First-principles data

7 at.% F-doped silica glass (SiOF) modeled as Si$_{36}$F$_8$O$_{68}$, reaction Si-O + HBr → Si-Br + H-O of one molecule with one Si-O bond, at one 1.62 Å bond picked for a low transition state, with the attacked Si bonded to 1 F and 3 O, and the leaving O to 2 Si at an angle of 122° to the bond; transition-state theory on r2SCAN+rVV10 (remark: not checked against measurements; the glass is a bond-switching model; may be several orders of magnitude too high; rough, as the saddle's unstable mode wasn't resolved; the attacked bond doesn't fully break; no tunnelling or back reaction); log10 rate coefficient (s⁻¹, molecule already at the bond, 25 °C): -3.9; common logarithm of the rate per bond in s⁻¹ at sorption equilibrium with 1 bar of gas at 25 °C: -12.2
inward diffusion of F at the Si/Ti-terminated C54-TiSi2(131) surface, axes a < b < c, the most weakly bound atom of an adsorbed layer of 5.4 F atoms/nm² (4 per cell), with the others left on the surface, from its most stable site on the surface to that up to 2.15 Å deep; rev-vdW-DF2 + harmonic transition-state theory (remark: not checked against measurements; the saddle leads to a state with a displaced host atom); rate constant at 200 °C expressed as log₁₀(k/s⁻¹): -14.0; rate constant at 300 °C expressed as log₁₀(k/s⁻¹): -9.4; rate constant at 400 °C expressed as log₁₀(k/s⁻¹): -6.1
Hf$_2$Si$_2$O$_5$N$_2$ in the amorphous state, reaction Si-O + HBr → Si-Br + H-O of one molecule with one Si-O bond, at one 1.6 Å bond picked for a low transition state and for a low product, with the attacked Si bonded to 3 O and 1 N, and the leaving O to 1 Si and 1 Hf at an angle of 137° to the bond; transition-state theory on r2SCAN+rVV10 (remark: not checked against measurements; a learned potential made the glass; other bonds change too; may be several orders of magnitude too high; the search is unsure in glasses with a metal; the highest of 2 saddles; includes the molecule's move from another atom, where it may react more easily; rough, as the saddle's unstable mode wasn't resolved; the attacked bond doesn't fully break; no tunnelling or back reaction); log10 rate coefficient (s⁻¹, molecule already at the bond, 25 °C): 4.6
amorphous SiBCN (hydrogen content 8 at.%, cell composition Si$_{28}$B$_{24}$N$_{54}$C$_8$H$_{10}$), reaction Si-N + CH3OH → Si-OCH3 + H-N of one molecule with one Si-N bond, at one 1.75 Å bond picked as typical, with the attacked Si bonded to 4 N, and the leaving N to 3 Si at angles of 99° and 125° to the bond; transition-state theory on r2SCAN+rVV10 (remark: not checked against measurements; the glass is a bond-switching model; other bonds change too; this glass's gap and easiest reactions may be those of defects; may be several orders of magnitude too high; the attacked bond doesn't fully break; no tunnelling or back reaction); log10 rate coefficient (s⁻¹, molecule already at the bond, 25 °C): -54.7; common logarithm of the rate per bond in s⁻¹ at sorption equilibrium with 1 bar of gas at 25 °C: -54.7